Simulation summary

## monoclinic zirconia (space group P21/c), substitutional Ca impurity at the Zr site complexed with a missing O atom (CaZr–VO), charge 0, on the O site with 3 Zr at 2.05 to 2.16 Å, atom: Ca with 6 O at 2.20 to 2.34 Å, part of the defect
PBEsol ΔSCF on r2SCAN geometries results
remark: such values missed their lab check, which had only other elements
Ca 2p core-level binding energy shift relative to substitutional Ca on the Zr site in charge state -2: 0.85 eV